tetragonal MnOF<sub>2</sub> [P4/mmm] | DFT (r2SCAN) | DOS near E<sub>F</sub> (about ±0.4 eV) 0.336 states/eV per atom | DOS spin polarization near E<sub>F</sub> 100 % | max. atomic spin moment m<sub>s</sub> 3.133 Bohr magnetons
cubic ordered Hf<sub>0.5</sub>Ti<sub>0.5</sub>Cr<sub>2</sub> [F-43m], periodic 1/1 multilayer | hybrid DFT (HSE06) | DOS near E<sub>F</sub> (about ±0.4 eV) 0.425 states/eV per atom | isotropic shear modulus μ (Hill approximation) 71.58 GPa | VRH Young's modulus 193.8 GPa | Poisson's ratio (Hill) 0.354 | longitudinal wave velocity of the polycrystalline aggregate 6.010 km/s | transverse sound velocity v<sub>t</sub> of the polycrystalline aggregate 2.859 km/s
tetragonal InMg<sub>2</sub>Pt<sub>3</sub> [P4/mmm] | rev-vdW-DF2 | DOS near E<sub>F</sub> (about ±0.4 eV) 0.285 states/eV per atom
trigonal Ni<sub>2</sub>TeSe<sub>3</sub>S<sub>3</sub> [P-31m], periodic 2/2 multilayer | TASK | DOS near E<sub>F</sub> (about ±0.4 eV) 0.566 states/eV per atom
Ti3Ta [Pmmn] | DFT (LDA) | DOS near E<sub>F</sub> (about ±0.4 eV) 1.397 states/eV per atom
cubic AlNi<sub>2</sub>Ta [Fm-3m] | DFT (LDA) | DOS near E<sub>F</sub> (about ±0.4 eV) 0.595 states/eV per atom
monoclinic Ir<sub>4</sub>PdV [C2/m] | DFT (LDA) | DOS near E<sub>F</sub> (about ±0.4 eV) 1.057 states/eV per atom
orthorhombic Cu<sub>5</sub>RhMoTa [Amm2], periodic 1/1 multilayer | DFT (r2SCAN) | DOS near E<sub>F</sub> (about ±0.4 eV) 0.724 states/eV per atom